single Al vacancy at the Al-terminated Ru₂Al₃(001) surface (Os₂Al₃ type), ideal cut, lowest-energy termination; RPBE (remark: the same calculation in r2SCAN missed its lab check on pure metals' adatoms; uses lower magnetic states in which it wasn't relaxed); Em 1.33 eV; diffusion activation energy including the defect formation energy, for the stoichiometric crystal at 300 °C 2.87 eV